DFT results

formula  space group  case  theory  remark  density of states within about 0.4 eV of the Fermi level [states/eV per atom]
alpha-iron(II) molybdate  -  neutral O vacancy (V_O) (site 4 of 5), 24-atom supercell  r2SCAN  doubtful: the average over energy may be far from the value at the Fermi level itself, and can even change the other way  0.247
L12 Cu3Au  Pm-3m  Rh dopant on a Cu site (Rh_Cu), 4.17% Rh substitution  HSE06  -  0.229